rhombohedral Co₂ZrTiO₆ in R3, #146 by PBE -> formation energy -2.16 eV/atom
CrGe2Se3 in Immm by PBEsol -> formation energy -0.21 eV/atom
hexagonal CaCdAl in P-62m, #189 by WC (remark: doubtful: it includes the strain energy of another functional's geometry) -> formation energy -0.25 eV/atom
Ti2IrPtSi4 in Pm by LDA -> formation energy -0.65 eV/atom
orthorhombic ordered Sn₀.₅Si₀.₅O₂ in Imm2, #44 by SevenNet-0+D3(BJ) (machine-learned potential) -> formation energy -2.05 eV/atom
tetragonal CsSn₄As₃ in P4/mmm, #123 by PBE -> formation energy -0.07 eV/atom
Sn3S4Se2, sheet by SevenNet-0 (machine-learned potential) -> formation energy -0.38 eV/atom
TiSiO4 in P321 by MACE-MPA-0 (machine-learned potential) -> formation energy -3.05 eV/atom